{"compound": "KAgCmTe3", "space_group": "Cmcm", "method": "r²SCAN+rVV10", "mean Bader basin volume (K) [Å³]": 21.8, "mean Bader basin volume (Ag) [Å³]": 22.6, "mean Bader basin volume (Cm) [Å³]": 21.4, "mean Bader basin volume (Te) [Å³]": 42.8}
{"compound": "FeCu5", "space_group": "Amm2", "method": "r2SCAN meta-GGA", "resistivity times mean free path along worst axis [×10⁻¹⁶ Ω m²]": 23.0}